Computed values

According to TASK, RbSrSb (space group P4/nmm) has a hole mass (harmonic mean over directions) of 1.323 m_e.